[r2SCAN meta-GGA] cubic Hf3ZrBN3 [Pm-3m, no. 221]: wavelength of the dip in reflectivity = 700 nm, R at the reflectance dip = 49 %
[r2SCAN shifted to the HSE06 gap] monoclinic K2HgF5 [C2/c, no. 15]: refractive index at 589 nm at 4° to the c axis = 1.39, principal refractive index at 589 nm (axis close to the bc-plane normal) = 1.79, principal refractive index at 589 nm approximately along b* = 1.96